According to G0W0@ωB97X-D3(BJ)//ωB97X-D3(BJ), gaseous FeI(CO)2 (name: dicarbonyliodoiron) (remark: not checked against measurements) has a BE of occupied level 7 (levels counted from the highest, degeneracies grouped) of 10.1 eV, a BE of occupied level 8 (levels counted from the highest, degeneracies grouped) of 10.4 eV, a BE of occupied level 9 (levels counted from the highest, degeneracies grouped) of 10.5 eV, a BE of occupied level 10 (levels counted from the highest, degeneracies grouped) of 10.9 eV, a BE of occupied level 11 (levels counted from the highest, degeneracies grouped) of 11.3 eV and a BE of occupied level 12 (levels counted from the highest, degeneracies grouped) of 11.6 eV.

According to rev-vdW-DF2, an ordered monolayer of the aminosilane C15H36N2Si (O-H* + R-SiMe2(NMe2) → O-SiMe2R* + HNMe2, R = 11-aminoundecyl) on hydroxylated (0001) surface of α-quartz SiO₂ (geminal silanols, 9.7 OH/nm²) (molecules packed at 1.95 per nm², 2 to a cell) (remark: this kind of calculation missed its lab check; such tilts were far too large) has an average angle between the molecular tails and the surface normal of 68 degrees.